## Ta4N5 (tantalum nitride) (space group I4/m), Y_i diffusion
DFT-r2SCAN results
QTAIM (Bader) net atomic charge of Y at the saddle point: 1.87 e
local magnetic moment on Y in the transition state: 0 μB
transition-state relaxation volume: 25.0 Å3
nearest yttrium-nitrogen distance at the transition state: 2.17 Å

## reaction SiH3Cl* → SiH2Cl* + H* on Si-terminated PtSi(011) (axes b < a < c) precovered with 3.8 CH3 per nm², slab area 1.58 × 10⁻¹⁴ cm² per cell
r2SCAN+rVV10//rev-vdW-DF2 results
remark: the same calculation in rev-vdW-DF2 missed its lab check on clean surfaces' barriers
activation energy (E_a) relative to the adsorbed reactant state: 0.18 eV
reverse reaction barrier with respect to separately adsorbed products: 1.75 eV

## AuAl (space group P21/m), interstitial O next to a vacancy of Al, vacancy on the 2e Al site whose nearest neighbor is Au at 2.61 Å, cell with β = 92°
LAK + defect scattering theory results
remark: not checked against measurements; only metastable, as the same atoms are lower as a pair
orientationally averaged specific residual resistivity (dilute limit): 30.2 μΩ cm per at.%

## Q³ α-cristobalite SiO2(101) surface (4.9 SiOH nm⁻²), band of the symmetric N-C stretch of CH3 bonded to N (2 modes per cell) at the reacting site after the step O-Mo(NMe2)3* → O-MoH(NMe2)2* + MeN=CH2 (earlier: Mo(NMe2)4 binds at O-H and loses NMe2 as HNMe2), computational cell 1.6 nm² in area
DFT-PBEsol results
remark: not checked against measurements; the product may have lower forms
integrated IR absorption intensity per cell, polarised along the surface normal: 80 km/mol

## extra Y atom in H-free amorphous silicon oxycarbide with 9% C, charge state +1, E_F at midgap, averaged over the lowest-energy site of each cell
DFT-r2SCAN results
remark: not checked against measurements; the glass is a bond-switching model
heat of solution relative to bulk Y: -1.63 eV
formation energy with μ_Y set to the energy of an isolated Y atom: -5.74 eV

## W diffusion along the coincidence-site-lattice interface between Mo(110) and β-Si3N4(0001), domain-matched at 15:2 surface unit cells, 19.5° twist, Si3N4 carrying strains of 3.6% and 1.5%
RPBE results
remark: the same calculation in r2SCAN missed its lab check; an idealized interface
energy barrier for migration along [-111] of the pair formed by W on a Mo site and a Mo vacancy: 2.89 eV
energy barrier for migration along [1-12] of the pair formed by W on a Mo site and a Mo vacancy: 2.89 eV
diffusion barrier of the W interstitial or interstitialcy along [-111]: 4.06 eV
diffusion barrier of the W interstitial or interstitialcy along [1-12]: 4.06 eV

## O3 on the bare RuO2(110) surface, molecular adsorption, coverage 0.85 nm⁻²
rev-vdW-DF2 results
remark: the same calculation in r2SCAN+rVV10 missed its lab check; at best metastable, as a reacted form is lower in r2SCAN+rVV10
adsorption energy (negative if bound): -2.94 eV

## TS for N penetration into the Al/Rh-terminated RhAl(110) surface, adsorbed nitrogen at 5.3 atoms per nm² (4 per cell), only the most loosely bound atom going subsurface, between its most favorable sites on the surface and at most 2.15 Å below it
rev-vdW-DF2 results
remark: the highest saddle may be that of a move along the surface
maximum host-atom displacement induced by all N atoms in the cell: 0.65 Å
E_strain of the host lattice (whole cell, due to all N atoms): 1.69 eV

## wurtzite GaN, B–Fe defect pair (B_Ga–Fe_Ga), charge +1, spin 3, about C1 symmetry, nucleus: Ga with 4 N at 1.95 to 1.96 Å, 3.23 Å from the atom with the most spin
DD-PBE0 on HSE06 geometries results
remark: a state with opposed spins is lower; not HSE06's ground state
C_Q(⁶⁹Ga): -2.73 MHz
N↑ − N↓ in the atom's Voronoi cell: 0.011 electrons

## Ge (space group Fd-3m), C on Ge's site at the Lomer edge dislocation, Burgers vector 1/2⟨110⟩, line along ⟨110⟩, glide plane (001), core structure: 5/7 ring, one defect per 16.1 Å of line
DFT-r2SCAN results
remark: the crystal between the cell's cores is strongly sheared
d_min(C–X) in bulk, X = any neighboring atom, charge state 0: 2.10 Å
Lowdin charge of C, bulk defect in charge state 0: -0.61 e
relaxation volume Ω_rel in the bulk for charge state 0: -27.0 Å3

## hydroxylated bixbyite In2O3(111), with 3.4 bridging OH per nm², surface In atom (bonded to 5 O, and to O of the adsorbate; 1.4 Å below the adsorbate-free surface's top heavy atom; one of 2 alike) beside reacted HCOOH (split into CHO2 (on In) and H (on O)), coverage 0.56 per nm²
HSE06 ΔSCF on r2SCAN+rVV10 geometries results
remark: its calibration, in a metal, may not carry over; other products may be lower
In 3d5/2 core ionization energy (relative to the vacuum level of the surface with no adsorbate, calibrated using one experimental peak): 448.53 eV

## AlAs (aluminum arsenide) (space group F-43m), As knock-on, E_PKA = 13.1 eV, single run, coordination 4 Al, 144-atom box, 0 K, recoil angle ≈3° to [100] and 52° to a PKA-to-neighbor bond vector, impact parameter b = 1.9 Å for Al 4.3 Å ahead
DFT-r2SCAN results
remark: not checked against measurements
maximum potential energy along the trajectory relative to the perfect crystal: 11.36 eV

## amorphous-phase Ga2O3, Ga atom (bonded to 4 O; 3.34 Å from the defect) at an O vacancy holding two H (charge 0; as two H on metals; the missing O was bonded to 3 Ga; nearest metals Ga at 1.6 Å, Ga at 2.0 Å, Ga at 2.1 Å, Ga at 3.0 Å and Ga at 3.6 Å)
HSE06 on r2SCAN geometries results
remark: such values missed their lab check; a learned potential made the glass
nuclear quadrupole coupling constant C_Q of ⁷¹Ga: -20.7 MHz

## octafluorocyclobutane adsorbed on bare monoclinic HfO2(001), coverage 0.95 per nm², intact
rev-vdW-DF2//r2SCAN+rVV10 results
remark: not checked against measurements; the surface is metastable, as it has a lower form; a bond of the surface opens
adsorption energy (negative if bound): -0.49 eV

## SnS-type SnGeSeTe monolayer with Ge and Se on top and Sn and Te on the bottom, undistorted form, lattice and atoms fully relaxed
DFT-PBEsol results
remark: not checked against measurements; the gap closes away from the polar form, so it's sensitive to the k-mesh
E − E_polar: 114.29 meV per 4-atom cell

## an O vacancy in amorphous SnO2, mean over sites
HSE06 (relaxed in HSE06) results
remark: a learned potential made the glass; not checked against measurements; the RPA puts such levels lower in energy; some of its traps are shallow in r2SCAN, and may ionise in a larger cell; at some sites another trap is over 1 eV lower
trap depth E_c − E_t (0/2+): -0.70 eV
E_CBM − ε(+2/0), with any energy-lowering hop made in each charge state: -0.80 eV
E_c − E_t(+2/0), both charges kept at one site: -0.37 eV

## Ru diffusion along the coincidence-site-lattice interface between Cu(111) and β-Si3N4(0001), domain-matched at 9:1 surface unit cells, 0° twist, Si3N4 carrying strains of -0.3% and -0.3%
RPBE results
remark: the same calculation in r2SCAN missed its lab check; an idealized interface
energy barrier for migration along [-101] of the pair formed by Ru on a Cu site and a Cu vacancy: 1.87 eV
energy barrier for migration along [1-21] of the pair formed by Ru on a Cu site and a Cu vacancy: 1.87 eV

## a 2-atom Mn cluster on bare GaAs(110), lowest form found, unreacted with the surface
r2SCAN+rVV10 results
remark: this method missed its lab check; an atom lies within the surface; the heaped form may be barely stable, or a saddle
cluster binding energy per atom vs. separated adatoms on the surface (positive = bound): 0.10 eV
single-atom removal energy, referenced to an isolated adatom on the surface: 0.19 eV
energy released per atom on forming the adsorbed cluster from free gas-phase atoms (positive if exothermic): 2.43 eV

## GaAl3P4 (gallium aluminum phosphide) (space group P-43m), Zn interstitial, chemically ordered alloy
r2SCAN with HSE06 band edges results
remark: a lower state may be missing; the guest may have taken a host atom's site
zero-phonon line for hole capture in charge state 0: 1.36 eV
reorganization energy for hole capture by the q = 0 defect: 0.61 eV
emission FWHM at 300 K for hole capture in charge state 0: 0.43 eV

## Ti diffusion along the Σ3 (112)[1-10] symmetric tilt grain boundary in bcc W
DFT-PBEsol results
remark: the same calculation in r2SCAN missed its lab check
activation energy Q for diffusion parallel to [1-10], incl. any defect formation: 4.77 eV
activation energy Q for diffusion parallel to [11-1], incl. any defect formation: 4.68 eV
activation energy in the easiest direction minus the bulk value: -0.61 eV
segregation-corrected activation energy difference, Q_gb + E_seg − Q_bulk (easiest direction): -0.47 eV

## one H2 molecule on free-standing monolayer 1H-MoS2 with a hole of one ring (three Mo and three S columns), chemisorbed
r2SCAN+rVV10 results
remark: one such state, which may not be the lowest
center-of-mass height h_COM measured from the sheet midplane: 0.92 Å
lateral center-of-mass offset from the defect center: 2.02 Å
tilt angle of the molecular axis from the sheet normal: 90 °
molecular Bader charge: -0.02 e
minimum distance between H of the molecule and Mo of the sheet: 1.97 Å
intramolecular H–H distance: 0.818 Å

## perovskite PbTiO3 with 6 Ti replaced by Zr in a supercell of 8 formula units, 1 SQS, stress = 0, SG Cc, pseudocubic a ≤ b ≤ c
PBEsol on r2SCAN+rVV10 geometries results
remark: not checked against measurements
⟨Z*_aa⟩ of Ti: 5.55 e
bb component of the Born effective charge tensor averaged over Ti sites: 5.55 e
mean Born effective charge Z*_cc of Ti: 5.14 e
⟨Z*_aa⟩ of O: -3.14 e
bb component of the Born effective charge tensor averaged over O sites: -3.14 e
mean Born effective charge Z*_cc of O: -3.05 e

## O-modified Ru(0001) (5.3 O nm⁻² added to the bare surface), recoil ejection of O from the surface, PKA: outermost O with 3 O–Ru bonds to the surface, E_PKA = 5.67 eV, direction: outward normal, cell: 0.76 nm², temperature: 0 K, one trajectory
r2SCAN molecular dynamics results
normal kinetic energy of the O atom at 6.82 fs: 4.12 eV
normal kinetic energy of the O atom at 15.82 fs: 1.85 eV
normal kinetic energy of the O atom at 29.09 fs: 0.93 eV
normal kinetic energy of the O atom at 43.62 fs: 0.59 eV
normal kinetic energy of the O atom at 64.62 fs: 0.40 eV

## diamond cubic Si, Au–Sb defect pair (Au_Si–Sb_Si), charge -1, spin 1/2, about Cs symmetry, nucleus: Si with 4 Si at 2.36 to 2.37 Å, 3.8 Å from the atom with the most spin, mean of 2 alike
DD-PBE0 on HSE06 geometries results
remark: the isotropic part lacks core polarization
isotropic hyperfine interaction with the ²⁹Si nucleus: -21.3 MHz
axial spin-dipolar term b of the ²⁹Si A-tensor (A∥ = a_iso + 2b): -3.62 MHz